Simulation summary

CdS2SeZn2 (P3m1) (cell parameters taken from MgZn2S2Se) was studied in mBJ, where its hole mass (harmonic mean over directions) equals 0.476 m_e.
Within DFT-HSE06, a sheet of SnGeSe2 (+1.5% biaxial strain in its plane) is found to have a computed band gap of 1.49 eV.